First-principles data

LaSi2 (lanthanum disilicide) [I41/amd], vacancy–C complex (V_La–C_i) / PBEsol (remark: not checked against measurements) / formation energy relative to that of C's most stable site (extreme La-rich limit, where a native defect costs no energy): 3.72 eV / formation energy relative to that of C's most stable site (extreme Si-rich limit, where a native defect costs no energy): 0.08 eV / formation energy relative to that of C's most stable site (chemical potentials midway between their two extremes): 1.54 eV